Task: estimate the r2SCAN+SOC result for the Se_Te defect (site 1 of 3) in triclinic Sc4STe5 (space group P-1) (substitution level 1/15).
Answer: DOS within ~0.4 eV of E_F 0.200 states/eV per atom

Q: What does HISS give for cubic Ni2W3N (space group P4132)?
A: The DOS within ~0.4 eV of E_F is 0.360 states/eV per atom.